HSE06+D3 run on SnS2 [Fd-3m, cubic] finished: calculated lowest direct bandgap = 2.19 eV, density ρ = 4.54 g/cm^3, decomposition energy (negative if stable) = -77 meV/atom [measured: SnS2 (CdI2 type, P-3m1): smallest direct gap = 2.88 eV (single crystal, forbidden direct transitions, optical absorption); SnS2 (berndtite, P-3m1): density = 4.5 g/cm³ (synthetic)]
DFT-HSE06 run on Sr(OH)2 [Pnma, orthorhombic] finished: calculated lowest direct bandgap = 6.08 eV
DFT-HSE06 run on BiCdO2Cl [P21/m] finished: calculated lowest direct bandgap = 4.29 eV
DFT-HSE06 run on vacancy-ordered double perovskite Cs2TeCl6 finished: calculated lowest direct bandgap = 3.52 eV
DFT-HSE06 run on NiInAsO6 [P312, trigonal] finished: calculated lowest direct bandgap = 3.26 eV
HSE06+D3 run on TaOCl2 [C2/m, monoclinic] finished: calculated lowest direct bandgap = 1.92 eV, density ρ = 5.73 g/cm^3, decomposition energy (negative if stable) = -14 meV/atom
DFT-HSE06 run on Si2As2S [Cc] finished: calculated lowest direct bandgap = 2.21 eV
DFT-HSE06 run on ZnW2O2S5 [C2, monoclinic] finished: calculated lowest direct bandgap = 2.33 eV
DFT-HSE06 run on CaSnAs2 [I4/mcm, tetragonal] finished: calculated lowest direct bandgap = 0.81 eV
DFT-r2SCAN run on Li5O2F [Imm2] finished: calculated lowest direct bandgap = 5.17 eV
DFT-HSE06 run on Pb(HF)(AsF6)2 [P21/c] finished: calculated lowest direct bandgap = 7.29 eV
DFT-HSE06 run on NaAs4O6Br [P6/mmm, hexagonal] finished: calculated lowest direct bandgap = 4.47 eV
DFT-HSE06 run on BaPb2O5 [C2/c, monoclinic] finished: calculated lowest direct bandgap = 1.88 eV
DFT-HSE06 run on K2NaBiBr6 [P21/c, monoclinic] finished: calculated lowest direct bandgap = 4.31 eV
DFT-HSE06 run on NbO2F [P4/mmm, tetragonal] finished: calculated lowest direct bandgap = 3.46 eV [measured: NbO2F (ReO3 type, Pm-3m): optical gap = 3.1 eV (diffuse reflectance)]
HSE06+D3 run on ZnIn2Te2O10 [Pbcn, orthorhombic] finished: calculated lowest direct bandgap = 2.80 eV, density ρ = 6.89 g/cm^3, decomposition energy (negative if stable) = 27 meV/atom